First-principles data

CoFe4Nb2Zr (R3m), compare: mixture by PBEsol against the same mixture relaxed again → energy in PBEsol above the mixture of its competing phases -41 meV per atom
B2HfIn3Ir12 (P-4m2), compare: mixture by PBEsol against the same mixture relaxed again → energy in PBEsol above the mixture of its competing phases 24 meV per atom